Computed values

Calculations on sodium aurate in Cmcm with DFT-HSE06 yield a calculated energy gap of 2.81 eV.
Calculations on LiMgAl2 in F-43m with DFT-r2SCAN yield a calculated energy gap of 0.00 eV.
With DFT-HSE06, we obtain for PbZn5P2Br6 in Pm a calculated energy gap of 2.68 eV.
Calculations on Hg2SbF7 in C2/m with r2SCAN+D4 yield a calculated energy gap of 2.87 eV.